Computed values

At the ωB97M-V//r²SCAN+rVV10 level, tricarbonyl(cycloheptatriene)molybdenum adsorbed on a full inhibitor layer of butylphosphonic acid (bound by BuPO3H2 + OH* → PC4H10O3* + H2O; 3.4 per nm²) on amorphous SiO2 with 4.1×10¹⁴ OH/cm² (in-plane cell area 1.45 nm²) (remark: not checked against measurements; one patch of a glass that a learned potential made; the slab has a lower form) shows a molecular E_ads, negative for exothermic adsorption of -0.82 eV.